Simulation summary

Within r²SCAN, Hf5Sb3As [P63/mcm, hexagonal] is found to have a magnetization M of 0.00 μ_B/atom.

Zn2SiO4 [R-3, rhombohedral] was studied in HSE, where its magnetization M equals 0.00 μ_B/atom.

InSb2Se [P-1, triclinic] was studied in r2SCAN+rVV10, where its magnetization M equals 0.00 μ_B/atom.

Ca24CuMg7O32 [Fmmm, orthorhombic] was studied in PBE0 (remark: the magnetic order is undecided), where its magnetization M equals 0.02 μ_B/atom.

Sr3IrO6 [P21/c] was studied in r2SCAN+rVV10, where its magnetization M equals 0.00 μ_B/atom.

Within r²SCAN, Ni2B [Cmce, orthorhombic] is found to have a magnetization M of 0.00 μ_B/atom.

Mn2FeNiB4 [P-1, triclinic] was studied in r²SCAN, where its magnetization M equals 0.00 μ_B/atom.

ordered In0.5Al0.5N [Pna21, orthorhombic] was studied in HSEsol, where its magnetization M equals 0.00 μ_B/atom.

SOD-ZnO was studied in HSE, where its magnetization M equals 0.00 μ_B/atom. Measurements on ZnO (P63mc) find a saturation moment per atom of 0.0045 μB (298 K, defect-induced, 480 nm sputtered oxygen-tuned film; thicker films diamagnetic, SQUID magnetometry).

Within r²SCAN, CsAg2AsSe3S [Ama2, orthorhombic] is found to have a magnetization M of 0.00 μ_B/atom.

Within r²SCAN, Ba3HfTi2O9 [P-3m1] is found to have a magnetization M of 0.00 μ_B/atom.

Within r²SCAN, Na7Li [P4/nmm] is found to have a magnetization M of 0.00 μ_B/atom.

La4Ni3O12 [R-3, rhombohedral] was studied in r²SCAN, where its magnetization M equals 0.00 μ_B/atom.

ordered Cs0.75K0.25RaBiTeO6 [P-42m, tetragonal] was studied in GGA-PBEsol, where its magnetization M equals 0.00 μ_B/atom.

Within r²SCAN, ordered Hf0.25Zr0.75C [Cmmm, orthorhombic] is found to have a magnetization M of 0.00 μ_B/atom.

Within r2SCAN+rVV10, RuP4O11 [P-1, triclinic] is found to have a magnetization M of 0.00 μ_B/atom.